Relaxed structures from a DFT study of one Ga atom on free-standing monolayer 1H-WS2 with O in place of one S of the upper face

They can include metastable forms and reference structures, such as a clean host or a free molecule. Learned potentials proposed many of the starting structures, and made any amorphous part.

A slab (GaOS53W27, net moment 1 μB), relaxed in r2SCAN+rVV10:
82
Lattice="14.2655 8.2362 0 -14.2655 8.2362 0 0 0 17" pbc="T T F"
S 0.004 0.003 5.913
S 1.599 2.746 6.047
S -11.089 8.25 6.047
S -1.595 2.737 6.054
S 4.764 2.752 6.084
S -9.508 5.49 6.075
S -6.34 5.489 6.095
S -3.173 5.482 6.094
S -0.001 5.495 6.075
S 3.172 5.491 6.088
S 6.34 5.498 6.101
S 9.506 5.489 6.108
S -7.925 8.239 6.088
S -4.756 8.231 6.103
S -1.588 8.231 6.099
S 1.583 8.238 6.095
S 4.75 8.24 6.103
S 7.92 8.242 6.097
S 11.093 8.247 6.081
S -6.335 10.979 6.101
S -3.168 10.975 6.097
S -0.008 10.975 6.095
S 3.16 10.985 6.094
S 6.334 10.983 6.098
S 9.5 10.979 6.095
S -1.578 13.72 6.082
S 1.572 13.725 6.055
W -1.5 0.886 7.57
W 1.533 0.886 7.56
W -3.162 3.641 7.646
W 0.002 3.644 7.613
W 3.166 3.649 7.637
W -11.109 6.418 7.613
W -7.933 6.408 7.647
W 1.583 6.399 7.647
W 11.109 6.415 7.639
W -9.523 9.155 7.637
W 1.571 11.914 7.646
W 4.744 11.906 7.65
W 0.016 14.732 7.57
W -6.345 3.663 7.658
W 6.34 3.662 7.657
W -4.756 6.397 7.659
W -1.583 6.393 7.65
W 4.748 6.404 7.659
W 7.915 6.426 7.661
W -6.346 9.147 7.66
W -3.169 9.146 7.665
W -0.001 9.147 7.658
W 3.162 9.156 7.658
W 6.336 9.156 7.665
W 9.503 9.154 7.654
W -4.743 11.88 7.661
W -1.587 11.889 7.654
O 0.017 0.011 8.651
S -4.752 2.746 9.212
S -1.543 2.689 9.174
S 1.56 2.685 9.166
S 4.741 2.739 9.205
S -9.537 5.509 9.197
S -6.35 5.493 9.216
S -3.162 5.471 9.212
S 0.002 5.46 9.197
S 3.159 5.472 9.21
S 6.332 5.493 9.219
S 9.501 5.487 9.208
S -11.161 8.246 9.166
S -7.948 8.237 9.21
S -4.76 8.226 9.221
S -1.581 8.22 9.218
S 1.582 8.228 9.215
S 4.743 8.238 9.22
S 7.925 8.248 9.229
S 11.169 8.277 9.18
S -6.343 10.975 9.219
S -3.161 10.976 9.229
S 0.002 10.985 9.213
S 3.156 11 9.212
S 6.327 10.994 9.218
S -1.514 13.771 9.18
S 1.556 13.793 9.173
Ga 11.146 6.435 11.087

A slab (GaOS53W27, net moment 1 μB), relaxed in r2SCAN+rVV10:
82
Lattice="14.2655 8.2362 0 -14.2655 8.2362 0 0 0 17" pbc="T T F"
S 0.009 0.016 6.164
S -4.758 2.769 6.306
S -1.593 2.771 6.275
S 1.608 2.763 6.268
S 4.769 2.766 6.308
S -9.5 5.506 6.297
S -6.335 5.512 6.316
S -3.17 5.505 6.314
S 0.008 5.513 6.3
S 3.182 5.507 6.313
S 6.347 5.51 6.317
S 9.514 5.505 6.3
S -11.083 8.268 6.269
S -7.92 8.258 6.311
S -4.749 8.253 6.32
S -1.58 8.253 6.316
S 1.594 8.252 6.315
S 4.763 8.254 6.32
S 7.932 8.261 6.315
S 11.088 8.261 6.276
S -6.332 10.998 6.316
S -3.16 10.996 6.314
S 0.008 10.991 6.308
S 3.173 10.998 6.311
S 6.343 10.998 6.316
S -1.571 13.73 6.27
S 1.583 13.732 6.269
W -1.543 0.912 7.773
W 1.56 0.916 7.783
W 0.018 3.661 7.837
W -11.106 6.433 7.834
W 11.122 6.421 7.838
W 0.005 14.696 7.783
W -6.337 3.68 7.876
W -3.17 3.666 7.864
W 3.172 3.664 7.863
W 6.349 3.678 7.876
W -7.928 6.428 7.869
W -4.75 6.423 7.879
W -1.578 6.416 7.871
W 1.59 6.418 7.87
W 4.763 6.422 7.879
W 7.938 6.426 7.871
W -9.518 9.169 7.862
W -6.336 9.169 7.878
W -3.162 9.168 7.878
W 0.008 9.166 7.875
W 3.175 9.171 7.878
W 6.348 9.171 7.879
W 9.525 9.182 7.864
W -4.745 11.919 7.871
W -1.567 11.925 7.864
W 1.585 11.926 7.862
W 4.753 11.92 7.869
O 0.004 0.019 8.899
S -1.543 2.717 9.396
S 1.567 2.708 9.399
S -4.747 2.763 9.434
S 4.756 2.756 9.428
S -9.529 5.523 9.417
S -6.344 5.513 9.435
S -3.16 5.494 9.432
S 0.009 5.483 9.417
S 3.171 5.494 9.43
S 6.353 5.509 9.436
S 9.541 5.519 9.418
S -1.576 8.248 9.435
S 1.591 8.247 9.436
S 11.159 8.246 9.396
S -11.154 8.257 9.392
S -7.937 8.256 9.431
S -4.749 8.254 9.44
S 4.762 8.254 9.44
S 7.947 8.259 9.432
S -6.329 11.003 9.436
S -3.154 11.01 9.431
S 0.01 11.007 9.428
S 3.166 11.014 9.431
S 6.338 11.005 9.436
S -1.543 13.793 9.4
S 1.557 13.798 9.392
Ga -0.595 0.361 10.836

A slab (GaOS53W27, net moment 1 μB), relaxed in r2SCAN+rVV10:
82
Lattice="14.2655 8.2362 0 -14.2655 8.2362 0 0 0 17" pbc="T T F"
Ga 12.569 9.197 5.936
S 0.034 16.433 7.721
S 1.614 2.732 7.876
S -1.601 2.756 7.889
S -6.349 5.482 7.938
S -3.182 5.481 7.929
S 0.004 5.485 7.917
S 3.176 5.477 7.934
S 6.337 5.474 7.94
S -11.082 8.233 7.885
S -7.926 8.222 7.934
S -4.76 8.22 7.944
S -1.589 8.218 7.94
S 1.585 8.218 7.94
S 4.75 8.219 7.944
S 7.911 8.222 7.929
S 11.061 8.216 7.888
S 0.001 10.948 7.927
S -9.498 10.969 7.927
S -6.341 10.961 7.94
S -3.172 10.954 7.934
S 3.165 10.96 7.934
S 6.326 10.964 7.937
S 9.482 10.978 7.912
S -4.764 13.697 7.917
S -1.576 13.679 7.875
S 1.578 13.688 7.885
S 4.757 13.707 7.919
W 0.023 3.624 9.446
W -12.727 9.113 9.389
W 12.743 9.096 9.38
W -3.143 14.612 9.445
W 3.149 14.635 9.45
W -0.008 14.672 9.388
W -3.192 3.635 9.472
W 3.166 3.63 9.479
W -7.939 6.395 9.493
W -4.759 6.388 9.5
W -1.587 6.378 9.489
W 1.583 6.382 9.492
W 4.754 6.387 9.503
W 7.932 6.393 9.489
W -9.525 9.135 9.48
W -6.347 9.134 9.504
W -3.171 9.133 9.502
W -0.001 9.13 9.499
W 3.165 9.137 9.504
W 6.337 9.135 9.5
W 9.505 9.153 9.472
W -7.924 11.88 9.499
W -4.752 11.881 9.492
W -1.577 11.886 9.478
W 1.575 11.888 9.48
W 4.741 11.886 9.493
W 7.916 11.883 9.492
O 0 16.453 10.438
S -1.558 2.659 10.98
S 1.556 2.659 11.006
S 0.001 5.435 11.035
S -3.168 5.451 11.049
S -11.174 8.229 11.002
S 7.944 8.225 11.049
S 11.167 8.227 10.98
S -9.522 10.957 11.048
S -0.001 10.975 11.048
S 9.514 10.96 11.046
S -4.723 13.725 11.034
S 4.721 13.728 11.038
S -1.542 13.766 11.006
S 1.535 13.77 11.002
S -6.353 5.476 11.056
S 3.162 5.455 11.053
S 6.348 5.476 11.058
S -7.951 8.222 11.056
S -4.758 8.217 11.064
S -1.585 8.208 11.058
S 1.58 8.211 11.061
S 4.753 8.219 11.064
S -6.337 10.969 11.061
S -3.16 10.978 11.053
S 3.153 10.982 11.055
S 6.33 10.971 11.056

A slab (GaOS53W27, net moment 1 μB), relaxed in r2SCAN+rVV10:
82
Lattice="14.2655 8.2362 0 -14.2655 8.2362 0 0 0 17" pbc="T T F"
Ga 0.003 1.991 5.898
S -0.002 16.459 7.769
S -1.608 2.739 7.934
S 1.605 2.74 7.935
S -11.086 8.243 7.927
S 11.084 8.243 7.926
S -1.58 13.703 7.922
S 1.577 13.703 7.922
S -6.345 5.494 7.978
S -3.183 5.495 7.971
S -0.001 5.496 7.953
S 3.181 5.495 7.971
S 6.342 5.494 7.978
S -7.927 8.239 7.973
S -4.759 8.237 7.982
S -1.589 8.234 7.977
S 1.587 8.235 7.977
S 4.757 8.237 7.982
S 7.924 8.239 7.972
S -9.492 10.986 7.964
S -6.335 10.98 7.978
S -3.171 10.976 7.972
S -0.001 10.966 7.965
S 3.169 10.976 7.972
S 6.333 10.98 7.978
S 9.49 10.985 7.964
S -4.76 13.721 7.959
S 4.758 13.721 7.959
W -12.731 9.109 9.437
W 12.728 9.109 9.437
W -0.001 14.68 9.433
W -0.002 3.644 9.492
W -3.185 3.653 9.521
W 3.184 3.653 9.521
W -7.936 6.41 9.531
W -4.759 6.405 9.539
W -1.586 6.395 9.527
W 1.584 6.395 9.527
W 4.756 6.405 9.539
W 7.934 6.41 9.531
W -0.001 9.146 9.535
W -9.525 9.155 9.518
W -6.346 9.151 9.541
W -3.171 9.151 9.54
W 3.168 9.151 9.54
W 6.343 9.151 9.541
W 9.523 9.154 9.518
W -7.922 11.896 9.536
W -4.748 11.901 9.532
W -1.578 11.905 9.518
W 1.575 11.905 9.518
W 4.746 11.901 9.532
W 7.92 11.896 9.536
W -3.148 14.644 9.49
W 3.145 14.643 9.49
O -0.002 16.458 10.484
S -1.561 2.679 11.038
S 1.559 2.679 11.037
S -11.169 8.239 11.043
S 11.167 8.239 11.044
S -1.54 13.781 11.047
S 1.538 13.781 11.047
S -6.35 5.492 11.097
S -3.168 5.473 11.092
S -0.001 5.454 11.074
S 3.166 5.473 11.092
S 6.348 5.493 11.097
S -7.95 8.24 11.092
S -4.758 8.235 11.102
S -1.584 8.226 11.095
S 1.582 8.226 11.095
S 4.756 8.235 11.102
S 7.947 8.24 11.092
S -9.518 10.974 11.089
S -6.334 10.987 11.098
S -3.158 10.995 11.092
S -0.001 10.99 11.086
S 3.156 10.995 11.092
S 6.332 10.987 11.098
S 9.516 10.974 11.089
S -4.725 13.741 11.077
S 4.723 13.742 11.077

A slab (GaOS53W27, net moment 1 μB), relaxed in r2SCAN+rVV10:
82
Lattice="14.2655 8.2362 0 -14.2655 8.2362 0 0 0 17" pbc="T T F"
S 13.925 8.055 6.736
S 10.888 8.172 6.915
S -1.728 13.613 6.928
S -1.632 2.734 6.976
S 1.644 2.967 6.994
S -9.433 5.447 7.024
S -6.26 5.412 7.024
S 9.395 5.425 6.988
S -3.145 5.459 7.027
S -0.004 5.533 7.027
S 6.269 5.458 7.035
S 3.154 5.741 6.957
S -10.843 8.138 7.008
S -7.681 8.09 6.953
S -4.68 8.182 7.032
S -1.573 8.238 7.025
S 7.831 8.203 7.006
S 1.555 8.33 7.027
S 4.727 8.312 7.032
S -6.386 10.935 7.036
S -3.22 10.932 7.012
S 9.487 10.94 7.007
S -0.025 11.006 7.012
S 3.145 11.029 7.031
S 6.338 10.975 7.026
S 1.562 13.776 7.009
S -9.608 10.903 7.111
Ga 0.7 0.792 8.479
W 10.985 6.354 8.515
W 12.451 9.045 8.453
W -0.211 14.585 8.458
W -3.179 3.606 8.571
W -0.057 3.687 8.568
W 3.134 4.087 8.605
W -7.801 6.323 8.604
W -4.704 6.351 8.603
W -1.577 6.41 8.594
W 7.853 6.376 8.578
W 1.568 6.525 8.601
W 4.734 6.498 8.605
W -9.115 8.881 8.609
W -6.244 9.088 8.607
W -3.146 9.126 8.597
W 9.422 9.097 8.56
W -0.024 9.201 8.595
W 3.14 9.219 8.603
W 6.313 9.167 8.597
W -11.384 9.852 8.607
W 7.944 11.845 8.594
W -7.962 11.865 8.603
W -4.804 11.854 8.579
W -1.65 11.874 8.564
W 4.766 11.89 8.597
W 1.542 11.954 8.576
W 3.252 14.578 8.581
O 13.852 8.007 9.601
S -1.601 2.627 10.09
S -0.011 5.506 10.148
S 9.449 5.457 10.124
S 10.994 8.162 10.106
S -9.603 10.91 10.108
S 9.514 10.914 10.144
S -0.037 11.039 10.146
S -1.691 13.711 10.1
S 1.487 13.855 10.071
S 1.614 2.951 10.179
S -6.257 5.401 10.179
S -3.132 5.428 10.156
S 6.295 5.47 10.158
S -10.866 8.127 10.184
S -4.671 8.184 10.176
S -1.571 8.238 10.168
S 7.87 8.201 10.153
S 1.547 8.334 10.175
S 4.734 8.316 10.174
S -6.364 10.953 10.159
S -3.204 10.966 10.151
S 6.343 10.975 10.169
S 3.127 11.05 10.157
S 4.812 13.686 10.164
S 3.151 5.74 10.254
S -7.68 8.087 10.264

A slab (GaOS53W27, net moment 1 μB), relaxed in r2SCAN+rVV10:
82
Lattice="14.2655 8.2362 0 -14.2655 8.2362 0 0 0 17" pbc="T T F"
S 0.052 0.272 6.763
S 1.601 3.09 6.807
S -1.613 2.823 6.942
S -1.938 13.506 6.883
S 4.956 13.584 6.931
S 1.795 13.651 6.95
S 4.721 2.74 6.984
S -6.297 5.427 7.017
S 9.361 5.414 6.998
S -3.189 5.489 7
S 6.286 5.48 7.013
S -0.038 5.629 6.959
S 3.178 5.606 6.986
S -11.191 8.199 6.981
S -7.976 8.193 7.007
S -4.833 8.174 7.012
S -1.644 8.249 7.007
S 7.946 8.2 7.025
S 11.145 8.188 7.012
S 1.575 8.287 7.012
S 4.769 8.256 7.023
S -6.428 10.925 7.011
S -3.322 10.855 6.997
S 6.397 10.907 7.024
S 9.527 10.932 7.012
S -0.048 10.952 7.014
S 3.192 10.96 7.024
W 1.527 1.411 8.396
W 1.228 15.465 8.431
W -1.489 1.001 8.469
W -0.01 3.805 8.494
W 3.158 3.77 8.528
W -9.577 9.138 8.538
W 3.492 14.416 8.549
W 6.272 3.638 8.571
W -3.165 3.658 8.558
W -7.874 6.344 8.581
W 10.923 6.305 8.56
W -4.762 6.362 8.585
W -1.622 6.435 8.563
W 4.741 6.44 8.583
W 7.863 6.367 8.586
W 1.565 6.466 8.558
W -6.414 9.098 8.58
W -3.269 9.079 8.584
W -0.044 9.148 8.576
W 6.374 9.111 8.598
W 9.559 9.105 8.575
W 3.179 9.158 8.59
W -1.758 11.713 8.573
W -4.864 11.823 8.581
W 1.572 11.841 8.571
W 4.837 11.832 8.59
W 7.963 11.839 8.591
Ga -0.531 13.928 8.554
O 0.108 0.37 9.527
S -11.3 8.214 9.989
S 4.676 2.724 10.107
S -1.534 2.764 10.079
S 1.548 2.958 10.136
S -3.165 5.468 10.141
S -0.03 5.563 10.118
S 3.15 5.554 10.132
S -8.015 8.208 10.127
S -1.635 8.231 10.145
S 11.243 8.193 10.062
S 1.563 8.262 10.141
S -6.439 10.927 10.146
S 9.562 10.929 10.141
S -0.049 10.956 10.135
S 3.173 10.976 10.148
S 1.715 13.732 10.11
S -6.301 5.433 10.159
S 9.383 5.421 10.155
S 6.281 5.465 10.15
S -4.836 8.176 10.157
S 4.76 8.244 10.163
S 7.969 8.198 10.153
S -3.314 10.863 10.164
S 6.397 10.915 10.169
S -1.91 13.529 10.237
S 4.919 13.611 10.223

A slab (GaOS53W27, net moment 1 μB), relaxed in r2SCAN+rVV10:
82
Lattice="14.2655 8.2362 0 -14.2655 8.2362 0 0 0 17" pbc="T T F"
S -11.068 8.359 5.903
S -4.759 2.752 7.718
S 4.766 2.754 7.694
S -9.534 5.517 7.656
S -6.356 5.503 7.711
S -3.179 5.472 7.737
S 3.163 5.492 7.731
S 6.335 5.493 7.703
S 9.501 5.489 7.698
S -4.761 8.227 7.718
S -1.598 8.217 7.723
S 1.567 8.217 7.722
S 4.744 8.242 7.697
S 7.925 8.246 7.696
S -7.93 8.257 7.697
S 11.118 8.252 7.706
S -6.337 10.975 7.716
S -3.18 10.969 7.709
S -0.023 10.96 7.707
S 3.146 10.977 7.695
S 6.327 10.992 7.689
S -1.601 13.711 7.698
S 1.52 13.703 7.683
S -1.59 2.723 7.777
S 1.586 2.769 7.813
S -0.019 5.451 7.765
S -14.108 8.22 7.751
W -11.629 8.855 7.89
W 4.734 11.912 9.246
W 3.127 14.586 9.19
W -3.194 3.648 9.311
W 3.214 3.687 9.318
W 6.348 3.67 9.277
W -7.962 6.434 9.255
W -4.769 6.403 9.285
W -1.604 6.404 9.303
W 1.575 6.4 9.301
W 4.756 6.423 9.27
W 7.92 6.415 9.26
W 11.085 6.407 9.261
W -6.338 9.142 9.288
W -3.18 9.144 9.281
W -0.017 9.143 9.281
W 9.504 9.148 9.271
W 12.668 9.113 9.307
W -9.424 9.189 9.292
W 3.161 9.155 9.266
W 6.331 9.163 9.255
W -4.757 11.896 9.27
W -1.602 11.888 9.272
W 1.557 11.89 9.263
W 7.902 11.899 9.264
W -0.06 14.625 9.273
W -0.065 3.672 9.388
Ga 0.977 1.156 10.061
S -11.273 8.305 10.512
O -0.22 16.287 10.527
S -6.382 5.494 10.82
S 6.347 5.508 10.832
S 9.5 5.497 10.825
S 1.582 8.247 10.843
S 7.911 8.244 10.824
S 4.754 8.256 10.827
S -6.333 10.984 10.837
S -3.182 10.98 10.839
S -0.015 10.979 10.838
S 3.16 10.994 10.818
S 6.311 10.995 10.818
S 9.466 10.973 10.843
S -1.619 13.721 10.84
S 1.553 13.756 10.812
S 4.704 13.754 10.808
S -1.649 2.696 10.909
S -3.199 5.488 10.865
S -0.031 5.536 10.895
S 3.195 5.534 10.856
S -7.913 8.21 10.884
S -4.758 8.229 10.851
S -1.601 8.243 10.853
S 11.077 8.215 10.852
S -9.478 10.991 10.867
S 1.617 2.999 11.097

A slab (GaOS53W27, net moment 1 μB), relaxed in r2SCAN+rVV10:
82
Lattice="14.2655 8.2362 0 -14.2655 8.2362 0 0 0 17" pbc="T T F"
S 0.024 0.039 5.593
S -1.551 13.739 5.75
S 1.601 13.733 5.741
S -4.746 2.747 5.82
S -1.587 2.749 5.772
S 1.614 2.77 5.758
S 4.775 2.769 5.797
S -9.49 5.498 5.8
S -6.325 5.494 5.825
S -3.16 5.494 5.818
S 0.012 5.514 5.8
S 3.185 5.516 5.815
S 6.354 5.516 5.818
S 9.522 5.519 5.775
S -7.91 8.246 5.805
S -4.742 8.239 5.818
S -1.573 8.249 5.819
S 11.111 8.236 5.769
S -11.071 8.265 5.755
S 1.595 8.26 5.823
S 4.766 8.26 5.833
S 7.945 8.255 5.827
S -6.329 10.993 5.806
S -3.15 10.982 5.778
S -0.004 11 5.796
S 3.168 11.003 5.826
S 6.351 10.991 5.831
W 0.035 14.751 7.231
W -1.498 0.877 7.272
W 1.548 0.904 7.261
W 0.014 3.655 7.332
W -11.103 6.433 7.325
W -1.618 11.944 7.326
W -3.128 14.601 7.313
W -6.325 3.665 7.391
W -3.148 3.65 7.37
W 3.178 3.667 7.357
W 6.354 3.678 7.37
W -7.92 6.421 7.375
W -4.74 6.411 7.385
W -1.573 6.411 7.376
W 1.593 6.42 7.377
W 4.767 6.422 7.387
W 7.955 6.417 7.377
W 9.554 9.148 7.374
W -9.51 9.169 7.351
W -6.33 9.163 7.373
W -3.159 9.172 7.375
W 0.003 9.178 7.377
W 3.173 9.176 7.392
W 6.358 9.165 7.396
W -4.724 11.921 7.351
W 1.562 11.95 7.36
W 4.757 11.919 7.382
O 0.03 0.019 8.337
S -4.72 2.736 8.943
S -1.533 2.675 8.89
S 1.571 2.693 8.883
S 4.758 2.754 8.923
S -9.534 5.527 8.924
S -6.334 5.504 8.947
S -3.148 5.481 8.941
S 0.011 5.472 8.924
S 3.173 5.489 8.937
S 6.364 5.502 8.941
S 7.967 8.244 8.946
S 11.224 8.196 8.884
S -11.155 8.261 8.879
S -7.933 8.257 8.93
S -4.744 8.253 8.94
S -1.575 8.25 8.939
S 1.584 8.257 8.946
S -6.315 11.004 8.924
S -3.155 11.03 8.926
S 3.147 11.029 8.938
S -0.031 11.052 8.915
S -4.691 13.733 8.919
S 1.525 13.828 8.887
S 4.763 8.253 8.954
S 6.345 11 8.953
Ga -1.465 13.843 9.368
S -1.411 13.848 11.407

A slab (GaOS53W27, net moment 1 μB), relaxed in r2SCAN+rVV10:
82
Lattice="14.2655 8.2362 0 -14.2655 8.2362 0 0 0 17" pbc="T T F"
S -0.005 16.46 6.165
S -1.606 2.73 6.269
S 1.596 2.73 6.269
S -6.345 5.479 6.316
S -3.178 5.474 6.312
S -0.005 5.481 6.299
S 3.168 5.474 6.311
S 6.335 5.479 6.316
S -11.092 8.236 6.269
S -7.929 8.227 6.314
S -4.76 8.222 6.32
S -1.592 8.219 6.317
S 1.582 8.219 6.317
S 4.75 8.223 6.32
S 7.919 8.227 6.315
S 11.082 8.235 6.271
S -9.509 10.973 6.308
S -6.344 10.967 6.317
S -3.168 10.964 6.315
S -0.006 10.957 6.308
S 3.158 10.964 6.315
S 6.334 10.967 6.317
S 9.499 10.973 6.309
S -4.765 13.712 6.301
S -1.59 13.698 6.277
S 1.58 13.697 6.277
S 4.754 13.712 6.301
W -0.005 3.626 7.835
W 11.099 6.41 7.839
W -12.715 9.118 7.783
W 12.706 9.119 7.784
W 3.156 14.647 7.838
W -0.005 14.67 7.775
W -3.168 3.635 7.863
W 3.158 3.635 7.862
W -7.936 6.393 7.871
W -4.759 6.389 7.879
W -1.59 6.382 7.87
W 1.58 6.382 7.87
W 4.749 6.389 7.879
W 7.926 6.393 7.871
W -9.529 9.141 7.864
W -6.346 9.139 7.879
W -3.174 9.137 7.88
W -0.005 9.134 7.877
W 3.163 9.137 7.88
W 6.336 9.139 7.879
W 9.519 9.141 7.865
W -7.929 11.885 7.876
W -4.754 11.887 7.872
W -1.576 11.884 7.865
W 1.565 11.884 7.865
W 4.744 11.887 7.872
W 7.919 11.885 7.876
O -0.005 16.459 8.9
S -1.561 2.674 9.393
S 1.551 2.674 9.392
S -0.005 5.447 9.417
S -6.351 5.479 9.436
S -3.168 5.46 9.432
S 3.158 5.46 9.432
S 6.341 5.479 9.436
S -11.16 8.229 9.4
S -7.945 8.225 9.431
S -4.761 8.222 9.44
S -1.589 8.211 9.436
S 1.579 8.211 9.437
S 4.75 8.222 9.44
S 7.935 8.225 9.432
S 11.151 8.229 9.401
S -9.524 10.966 9.428
S -6.342 10.972 9.436
S -3.164 10.978 9.433
S -0.005 10.97 9.435
S 3.153 10.978 9.432
S 6.331 10.972 9.436
S 9.514 10.967 9.429
S -4.74 13.728 9.419
S 4.729 13.728 9.418
S -1.569 13.766 9.398
S 1.558 13.767 9.398
Ga -0.012 15.769 10.835
